Computed values

* Cd4MgBeSe4Te2 (space group Pmm2), at 3 GPa: GGA-PBEsol Voigt–Reuss–Hill shear modulus 14.81 GPa, aggregate Young's modulus Y (VRH) 41.19 GPa, Poisson's ratio (Hill) 0.391, longitudinal sound velocity v_l (polycrystalline) 3.857 km s⁻¹, transverse elastic wave velocity in the polycrystal 1.632 km s⁻¹
* AlNbO4 (space group P2/c): r²SCAN Voigt–Reuss–Hill shear modulus 96.31 GPa, aggregate Young's modulus Y (VRH) 252.2 GPa, Poisson's ratio (Hill) 0.309, longitudinal sound velocity v_l (polycrystalline) 8.292 km s⁻¹, transverse elastic wave velocity in the polycrystal 4.355 km s⁻¹
* Ru6Zn5P (space group Immm): PET-OMat-S (machine-learned potential) Voigt–Reuss–Hill shear modulus 59.36 GPa, aggregate Young's modulus Y (VRH) 159.6 GPa, Poisson's ratio (Hill) 0.344, longitudinal sound velocity v_l (polycrystalline) 5.051 km s⁻¹, transverse elastic wave velocity in the polycrystal 2.463 km s⁻¹, Debye temperature from elastic constants 344.8 K
* Bi7SnCu4Ni2 (space group Pm): MACE-MPA-0 (machine-learned potential) Voigt–Reuss–Hill shear modulus 18.68 GPa, aggregate Young's modulus Y (VRH) 51.16 GPa, Poisson's ratio (Hill) 0.369, longitudinal sound velocity v_l (polycrystalline) 2.976 km s⁻¹, transverse elastic wave velocity in the polycrystal 1.355 km s⁻¹, Debye temperature from elastic constants 160.4 K